## La2Ni3RhGa4 [P-4m2]
r²SCAN results
interband ε<sub>2</sub> at 3 eV: 10
interband ε<sub>2</sub> at 5 eV: 6.5

## HfZrPd2Ag2In2 [P-4m2]
r²SCAN results
interband ε<sub>2</sub> at 3 eV: 10
interband ε<sub>2</sub> at 5 eV: 12

## Cu<sub>2</sub>PtMn [#123]
r²SCAN results
interband ε<sub>2</sub> at 0.5 eV: 41
interband ε<sub>2</sub> at 0.75 eV: 34
interband ε<sub>2</sub> at 1 eV: 18
interband ε<sub>2</sub> at 1.25 eV: 24
interband ε<sub>2</sub> at 1.5 eV: 35
interband ε<sub>2</sub> at 2 eV: 32

## Al<sub>4</sub>Ag<sub>2</sub>Sc<sub>3</sub> [#12]
r²SCAN results
interband ε<sub>2</sub> at 3 eV: 12
interband ε<sub>2</sub> at 5 eV: 10